| formula | symmetry | functional | result |
|---|---|---|---|
| Al4SbP3 | P21 | r2SCAN | lowest zone-center optical phonon frequency (negative if imaginary) 87.51 1/cm |
| Ru3Pt | Pm-3m | r2SCAN | average volume per atom 13.9 A^3/atom |